Calculated properties

Crystal & System & Method & Remark & Result \\
\hline
the gas-phase reaction Rh(tfac)3 → Rh(tfac)2 + tfac & tfac: trifluoroacetylacetonato & PBE0-D3(BJ) & - & Rh-O distance to the leaving ligand in the reactant 1.990 Å; total Wiberg-Mayer bond order to the leaving ligand 0.84; Bader charge on the leaving ligand in the reactant -0.52 e; electronic dissociation energy to unrelaxed fragments 445 kJ/mol \\
bare Ru(0001) & inhibitor layer of thiophene (bound by thiophene → C4H4S*), 1.57 nm² cell, 0.6 molecules per nm² & r²SCAN+rVV10 & - & work function 4.67 eV \\
α-cristobalite SiO$_2$(101) with a surface Si–CH$_3$ density of 4.9 nm⁻² & C atom (in C4F6; bonded to F and 2 C, and to Si of the surface) of reacted hexafluorobutadiene (turned into C5H3F6 (with CH3 from the slab, on Si)), coverage 0.61 per nm² & r²SCAN on r²SCAN+rVV10 geometries & other products may be lower & Bader charge of C (ground state) 0.03 e; Bader charge of C (with the core hole, counting its charge) -0.62 e; adsorbate's gain of Bader electrons with the core hole (which overstates the charge transfer) 0.35 \\
gas-phase reaction Co(iPr-amd)2 → Co(iPr-amd)(CH3) + CH3CH(CH3)NCNCH(CH3)CH3 & iPr-amd: N,N'-diisopropylacetamidinate & r²SCAN+rVV10//PBE0-D3(BJ) & the same calculation in ωB97M-V missed its lab check on main-group barriers; the saddle lies below the separated products; a bond opens before this saddle, over an unknown barrier & activation enthalpy at 298 K (one step) 211.6 kJ/mol \\